First-principles data

compound & symmetry & theory & volume per atom [Å3/atom] \\
\hline
CsNaPdSe$_{2}$ & Imm2 & r²SCAN & 29.6 \\